{"compound": "CO adsorbed on fluorinated rutile GeO2(110), with 5.6 terminal F and 5.6 bridging F per nm²", "system": "coverage 0.93 per nm², intact", "method": "rev-vdW-DF2//r2SCAN+rVV10", "remark": "not checked against measurements; depends on the slab's thickness", "adsorption energy (negative if bound) [eV]": -0.14}
{"compound": "dissociation of adsorbed (CH3)2NNH2 into adsorbed CH3N(CH2)NH2 and H on Mo(110) with 2.3 preadsorbed Cp ligands per nm²", "system": "1.75 nm² cell", "method": "RPBE//rev-vdW-DF2", "remark": "the clean surface's cell may differ in width", "energy of the transition state less that on the clean surface, both relative to the gas [eV]": 1.10}
{"compound": "GaAs (space group F-43m) doped with 3.4×10²⁰ cm⁻³ P occupying 1.56% of the As sublattice", "system": "periodic array of neutral dopants, at the undoped r2SCAN lattice, no spin-orbit coupling", "method": "TASK on r2SCAN geometries", "remark": "not checked against measurements", "dopant scattering potential for electrons (rms matrix element times cell volume, between states 0.96 Å⁻¹ apart and 0.43 eV from the band edge) [eV Å³]": 8}
{"compound": "gaseous Co(CH3)(CO)3", "method": "r2SCAN-D4//ωB97X-D3(BJ)", "energy of the triplet relative to the singlet [kJ/mol]": 42.8}
{"compound": "overall reaction WCl6 (g) + 3H2 (g) → W (s) + 6HCl (g)", "method": "ωB97M(2) with measured sublimation enthalpies", "remark": "the same calculation in ωB97M-V missed its lab check", "reaction enthalpy at 298 K [eV]": 0.25}
{"compound": "gas-phase oxidative addition Pt(CH3)2(cod) + HF → PtH(CH3)2(cod)F", "system": "cod: 1,5-cyclooctadiene", "method": "ωB97M-V//ωB97X-D3(BJ)", "remark": "this method missed its lab check on transition metals' reaction enthalpies; the path may end in a higher isomer of the product", "reaction enthalpy at 298 K [kJ/mol]": 45.6, "Gibbs energy of reaction at 100 °C and 1 bar [kJ/mol]": 97.4, "Gibbs energy of reaction at 200 °C and 1 bar [kJ/mol]": 111.4, "Gibbs energy of reaction at 300 °C and 1 bar [kJ/mol]": 125.5, "Gibbs energy of reaction at 400 °C and 1 bar [kJ/mol]": 139.5}
{"compound": "corundum (Al2O3)", "system": "Ge–Cl complex (GeAl–ClO), charge -1, spin 1/2, about C1 symmetry, nucleus: O with 3 Al at 1.78 to 1.88 Å, 2.87 Å from the atom with the most spin", "method": "hybrid DFT (HSE06)", "principal ¹⁷O hyperfine value (smallest in size) [MHz]": -8.68, "principal ¹⁷O hyperfine value (middle in size) [MHz]": -8.87, "principal ¹⁷O hyperfine value (largest in size) [MHz]": -17.1, "core-polarization part of the isotropic ¹⁷O hyperfine coupling [MHz]": 1.95}
{"compound": "amorphous InGaZnO_x (In/Ga/Zn molar ratio 2/1/3)", "system": "Zn atom (bonded to 4 O at 1.93 to 2.05 Å), defect-free, quenched sample 5", "method": "DFT (r2SCAN)", "remark": "such values missed their lab check; a learned potential made the glass", "quadrupole coupling C_Q of ⁶⁷Zn [MHz]": 20.9, "field-gradient asymmetry η": 0.55}
{"compound": "Pca2₁ HfO2 with 6.25% La on cation sites, compensated by vacancies on 1.56% of O sites", "system": "clamped to the polar phase's (001) plane at 0% biaxial strain, in its own lowest orientation, one quasi-random Hf30La2O63 cell", "method": "r2SCAN+rVV10", "volume per cation site [Å³]": 33.78, "mean in-plane stress (positive if tensile) [GPa]": 0.0}
{"compound": "a-In-Ga-O (cation ratio In:Ga = 2:1)", "system": "In atom (with a share of the trapped electrons; neighbours O at 2.15, 2.15, 2.23, 2.25 and 2.33 Å; nearest metal In at 3.07 Å; 2.63 Å from the defect) at interstitial H (charge -1; as a hydroxyl; nearest metals In at 2.6 Å, In at 2.6 Å, Ga at 2.8 Å, Ga at 2.9 Å and In at 2.9 Å)", "method": "LAK ΔSCF on r2SCAN geometries", "remark": "not checked against measurements; a learned potential made the glass; it may ionize in a larger cell; metals trap two of the electrons, and in HSE06 such forms are almost never as stable as charge +1; includes a lasting rearrangement of the glass; without the cell's charged background, about 0.2 eV higher per unit of positive charge", "core-level In 3d binding-energy shift (relative to its element's mean in the defect-free film) [eV]": -0.59}
{"compound": "ZrF4 bulk", "space_group": "C2/c", "system": "etch reaction ZrF4(s) + 2 Hacnac(g) → ZrF2(acnac)2(g) + 2 HF(g) (acnac = 4-iminopent-2-en-2-olate)", "method": "rev-vdW-DF2//r2SCAN+rVV10", "remark": "only r2SCAN+rVV10 has a lab check's verdict", "overall reaction energy per atom removed [eV]": 1.99}
{"compound": "a-Ga-Zn-O (cation ratio Ga:Zn = 1:5)", "system": "O atom (bonded to 1 Ga and 2 Zn at 1.81 to 1.92 Å) (the lower in coupling of 2 such), defect-free, quenched sample 6", "method": "HSE06 on r2SCAN geometries", "remark": "such values missed their lab check; a learned potential made the glass", "quadrupole coupling C_Q of ¹⁷O [MHz]": 4.39}
{"compound": "β-Ga2O3", "space_group": "C2/m", "system": "vacancy–Be complex (VGa–BeGa), charge -1, spin 1/2, on the Ga site with 4 O at a mean 1.84 Å and the Ga site with 6 O at a mean 2.00 Å, about C1 symmetry", "method": "DD-PBE0 on HSE06 geometries", "remark": "this charge is never the stable one; the ground state is unsure", "net spin on all the Be atoms [electrons]": 0.00, "net spin on all the Ga atoms [electrons]": 0.00, "net spin on all the O atoms [electrons]": 1.00}
{"compound": "GaN(0001) slab with its topmost Ga atoms present as 75% Ga–OH and 25% Ga–H2O", "system": "band of the O-H stretch of weakly hydrogen-bonded OH bonded to Ga (the higher in wavenumber of 2 such; one mode per cell), 1.0 nm² cell", "method": "r2SCAN+rVV10", "remark": "the slab has an unscreened polarization field", "harmonic wavenumber [cm-1]": 3778, "harmonic wavenumber with D in place of H [cm-1]": 2750}
{"compound": "B-O bond breaking by aqueous H3PO4 etchant in a B(OH)2-OSi(OH)3 cluster model of BSG (borosilicate glass)", "system": "4 further explicit waters, etchant at 1 mol/L, associative path", "method": "LC-ωPBE-D3(BJ)/SMD//B3LYP-D4", "remark": "this method missed its lab check", "Gibbs energy barrier at 25 °C (largest rise from the reactants or any minimum reached first) [kJ/mol]": 53.5, "log10 of the Eyring rate per bond in s⁻¹ (25 °C, 1 mol/L of etchant)": 3.4}
{"compound": "amorphous InGaZnO_x (In/Ga/Zn molar ratio 4/2/3)", "system": "O atom (neighbours Ga at 1.96 Å (which has 4 O), Zn at 2.00 Å (4 O), Ga at 2.01 Å (5 O), In at 2.40 Å (6 O)), defect-free, quenched sample 5, 1 eV broadening, energy scale calibrated to ZnO's measured peak", "method": "r2SCAN with half a core hole", "remark": "not checked against measurements; a learned potential made the glass", "peak cross-section of the O K-edge absorption (1st of 2 peaks) [Mb]": 1.30, "peak cross-section of the O K-edge absorption (2nd of 2 peaks) [Mb]": 1.15}
{"compound": "perovskite cell of 8 SrTiO3 units with co-substitution of 2 Sr by Ba and 2 Ti by Zr", "system": "one quasi-random cell, stress-free, space group Cc, pseudocubic axes a ≤ b ≤ c", "method": "r2SCAN+rVV10", "remark": "not checked against measurements", "lattice constant a [Å]": 3.974, "lattice constant b [Å]": 3.974, "lattice constant c [Å]": 4.001, "volume per formula unit [Å³]": 63.20, "mean bond angle at the anions that join octahedra [degrees]": 167.6, "largest deviation of a cell angle from 90° [degrees]": 0.2}
{"compound": "CoSi2", "space_group": "Fm-3m", "system": "diffusion of interstitial Ga", "method": "PBEsol on r2SCAN geometries", "remark": "not checked against measurements; a lower, disordered structure isn't counted", "migration barrier (within the (010) plane) [eV]": 2.89, "migration barrier (in all three dimensions) [eV]": 2.95, "solution energy at the highest saddle (against bulk Ga) [eV]": 4.46}
{"compound": "TiSi2", "space_group": "Fddd", "system": "freestanding 3.1-nm-thick (111)-oriented thin film, with a the shortest axis and c the longest, 50 atomic layers, both faces Si-terminated and cut 0.28 Å above the next Si layer, 300 K, current along [1-10]", "method": "RPBE on rescaled r2SCAN geometries", "remark": "not checked against measurements; partly reconstructed from the ideal cut", "ballistic conductance per width (Fermi level shifted by -0.2 eV) [G₀/nm]": 21.0, "ballistic conductance per width (Fermi level shifted by -0.1 eV) [G₀/nm]": 19.9, "ballistic conductance per width (Fermi level shifted by +0.1 eV) [G₀/nm]": 16.2, "ballistic conductance per width (Fermi level shifted by +0.2 eV) [G₀/nm]": 13.7}
{"compound": "AlAs", "space_group": "F-43m", "system": "Al PKA, bonded to 4 As, 144-atom cell at 0 K, kicked about 3° off [111], 3° from pointing at a bonded neighbour, on a line that passes 0.1 Å from the As atom 2.5 Å ahead, one trajectory after a recoil of 24.8 eV", "method": "r2SCAN molecular dynamics", "time of the highest potential energy [fs]": 157.3, "distance of the struck atom from its site (at the highest potential energy) [Å]": 4.22, "closest Al-Al approach in the cell [Å]": 2.27, "closest Al-As approach in the cell [Å]": 1.43, "closest As-As approach in the cell [Å]": 2.18}
{"compound": "reaction Ni(EtCp)2* → Ni(cyclo[C(CHCH3)CHCHCHCH])(EtCp)* + H* on Al-terminated Ni2Al3(10-11)", "method": "harmonic transition-state theory on r2SCAN+rVV10//rev-vdW-DF2", "remark": "the same calculation in rev-vdW-DF2 missed its lab check on barriers", "log10 of the forward rate constant in s⁻¹ (200 °C)": 2.7, "log10 of the forward rate constant in s⁻¹ (300 °C)": 4.6, "log10 of the forward rate constant in s⁻¹ (400 °C)": 5.9, "log10 of the backward rate constant in s⁻¹ (300 °C, per site at unit coverages)": -20.8, "log10 of the reaction probability per collision from the gas (300 °C)": -0.4}
{"compound": "amorphous In-Ga-Zn oxide (In:Ga:Zn = 1:1:4)", "system": "Zn atom (neighbours O at 1.84, 1.85 and 1.96 Å; nearest metal Zn at 2.77 Å; 3.69 Å from the defect) at an O vacancy (charge +2; the missing O was bonded to 1 Ga and 3 Zn; nearest metals Ga at 1.8 Å, Zn at 2.0 Å, Zn at 2.3 Å, Zn at 2.5 Å and Ga at 2.9 Å)", "method": "r2SCAN ΔSCF", "remark": "not checked against measurements; a learned potential made the glass; without the cell's charged background, about 0.2 eV higher per unit of positive charge", "core-level Zn 2p binding-energy shift (relative to its element's mean in the defect-free film) [eV]": 0.77}
{"compound": "Pca2₁ Hf0.5Zr0.5O2 with Sc on 12.5% and Mo on 6.25% of the cation sites", "system": "stress-free, one quasi-random Hf13Zr13Sc4Mo2O64 cell", "method": "r2SCAN+rVV10", "effective coordination number of Mo": 5.2, "mean bond length of Mo [Å]": 1.910, "effective coordination number of O": 3.2, "mean bond length of O [Å]": 2.109}
{"compound": "a-HfO2 on a-Al2O3", "system": "O atom (bonded to 3 Al at 1.77 to 1.92 Å; 4.6 Å from the defect's centre; 2.5 Å into the amorphous Al2O3 from the interface) at an O vacancy (charge +2; 0.1 Å into the amorphous Al2O3 from the interface) in a stack", "method": "PBEsol ΔSCF on HSE06 geometries", "remark": "atoms' shifts narrowly missed their lab check; one small model of the interface; includes a wider rearrangement of the stack; atoms move off their sites; a lower structure may be missing", "core-level O 1s binding-energy shift (relative to the same atom without the defect) [eV]": 1.11, "initial-state part of the O 1s shift (relative to the same atom without the defect) [eV]": 1.16, "final-state (screening) part of the O 1s shift (relative to the same atom without the defect) [eV]": -0.05}